Calculated properties

crystal; space group; case; method; remark; result
Si; -; Sn-N pair (Sn_{Si}–Nᵢ), charge 0, spin 1/2, about Cs symmetry, nucleus: Si with 4 Si at 2.29 to 2.36 Å, 2.29 Å from the atom with the most spin, mean of 2 alike; HSE06 hybrid DFT; sensitive to the k-mesh; "Voronoi atomic spin population ρ 0.029 electrons; l = 0 projected spin population in the atom's PAW sphere 0.002 electrons; net p-electron spin within the atom's projector augmented-wave sphere 0.001 electrons; d contribution to the site's PAW-sphere spin magnetisation 0.004 electrons"
3C-SiC; F-43m; vacancy of C next to a vacancy of Si, 3C polytype, charge +1, spin 3/2, about C3v symmetry, nucleus: Si with 4 C at 1.84 to 1.89 Å, 1.84 Å from the atom with the most spin, mean of 6 alike; DD-PBE0 on HSE06 geometries; "a state with opposed spins is lower; not HSE06's ground state"; Voronoi atomic spin population ρ 0.013 electrons
α-quartz SiO₂; -; Os replacing Si (Os_{Si}), charge +1, spin 1/2, about C2 symmetry, nucleus: Si with 4 O at 1.60 to 1.62 Å, 5.56 Å from the atom with the most spin, mean of 2 alike; r2SCAN on HSE06 geometries; -; Voronoi atomic spin population ρ 0.000 electrons
beta-Si₃N₄; -; Cr replacing Si (Cr_{Si}), charge 0, spin 1, about Cs symmetry, nucleus: Si with 4 N at 1.73 Å, 3.04 Å from the atom with the most spin; DD-PBE0 on HSE06 geometries; -; Voronoi atomic spin population ρ 0.004 electrons
monoclinic HfO₂; P2₁/c; La replacing Hf (La_{Hf}), charge +2, spin 3/2, about C1 symmetry, nucleus: Hf with 7 O at 2.00 to 2.31 Å, 6.61 Å from the atom with the most spin; HSE06 hybrid DFT; a lower, rearranged state exists; "Voronoi atomic spin population ρ -0.013 electrons; l = 0 projected spin population in the atom's PAW sphere -0.001 electrons; d contribution to the site's PAW-sphere spin magnetisation -0.013 electrons"